The band of the Si-O stretch of OH bonded to Si (mixed with the bend of OH bonded to Si; motion of the slab's own bonds; the lower in wavenumber of 2 such; 2 modes per cell) at the reacting site after the step O-Ru(C5H5)* + H2O + H2O → O-Ru(OH)* + CpH + H2O (earlier: RuCp2 binds at O-H and loses Cp as CpH) on α-cristobalite SiO2(101) with 4.9 single silanols per nm² (1.6 nm² cell) was studied in GGA-PBEsol (remark: not checked against measurements; the product may have lower forms), where its IR intensity per cell from the dynamic dipole normal to the surface equals 97 km/mol.